At the LDA level, the (110) surface of GeTe2 in I-42d (16.4 Å film) (remark: doubtful) shows a vacuum work function of 5.05 eV.

According to sX-LDA, the (110) surface of LaPt in Fm-3m (8.4 Å film) has an electronic density of states near the Fermi level (within about 0.2 eV) of 0.580 states/eV per atom.

According to HSE06, ordered Hf0.5Zr0.5Ge in Pmc21 has an electronic density of states near the Fermi level (within about 0.2 eV) of 0.154 states/eV per atom.

According to HSE06, the (110) facet of Sc5PtAu4 in P4/mmm (7.1 Å film) (remark: doubtful: it includes the strain energy of another functional's geometry) has a surface energy σ of 1.25 J m⁻².

At the r²SCAN+D3(BJ)-ATM level, the (010) facet of Y3Zn2Al3 in Cmcm (10.5 Å film) shows an electronic density of states near the Fermi level (within about 0.2 eV) of 0.501 states/eV per atom.

At the LDA level, IrPt2CuAl8 in C222 shows an electronic density of states near the Fermi level (within about 0.4 eV) of 0.414 states/eV per atom.

At the WC level, a F substitutional on C (site 1 of 8) in 24R-SiC (4.17% F) (remark: doubtful) shows a net spin magnetization integrated over the cell of 0.146 μB and a maximum local spin moment of 0.028 μB.

According to HSE06, a C substitutional on N (site 5 of 6) in GaAl5N6 in P3m1 (5.56% C) has a computed widest band gap in the vicinity of the Fermi level of 3.894 eV, a computed energy gap between occupied and unoccupied states of 0.000 eV, a net spin magnetization integrated over the cell of 1 μB and a maximum local spin moment of 0.312 μB.

According to HSE12, RhAsP in P21 (remark: doubtful) has a hole conductivity effective mass (directional harmonic mean) of 0.415 m_e.

At the optB86b-vdW level, the (101) facet of CuAl2Se4 in I-42m (14.3 Å film) shows a vacuum work function of 5.87 eV.

At the AM05 level, a Pb substitutional on Ge (site 1 of 2) in Fe2AlGe in Pm-3m (1 in 8) shows an electronic density of states near the Fermi level (within about 0.4 eV) of 0.909 states/eV per atom, a spin polarisation near the Fermi level of -23.18 %, a net spin magnetization integrated over the cell of 3.279 μB and a maximum local spin moment of 0.351 μB.

According to HSE06, an As substitutional on Se in MgIn2Se4 in P-42m (1 in 16) has a computed widest band gap in the vicinity of the Fermi level of 1.645 eV, a computed energy gap between occupied and unoccupied states of 1.645 eV, a net spin magnetization integrated over the cell of 1 μB and a maximum local spin moment of 0.505 μB.

According to r²SCAN+SOC, a neutral N vacancy (next to 3 Mo and 3 W) in TaW4MoN6 in P-6m2 (48-atom cell) has an electronic density of states near the Fermi level (within about 0.4 eV) of 0.431 states/eV per atom.

According to LDA, VPt2S4Te2 in C2/m has a net magnetization of 0.15 μB per atom.

According to r²SCAN, Sn substituting for Te in MgTe in F-43m (1 in 27) has a length of lattice vector a of 6.475 Å, a ⟨d⟩ from the doped site to its 4 NNs of 2.879 Å and a ΔV/V (per-atom volumes) of 0.416 %.

According to PBEsol, a neutral Cu antisite on the Au site (site 5 of 5) in Au12Cu3Zn in P4/mmm (32-atom cell) has an electronic density of states near the Fermi level (within about 0.4 eV) of 0.291 states/eV per atom.